First-principles data

[r2SCAN] cubic BaSrNiSbO6 [#216] (remark: doubtful: the cell and its end members may not have kept one structure): mixing energy relative to Ba2NiSbO6 and Sr2NiSbO6 in the Fm-3m structure = 8.164 meV per atom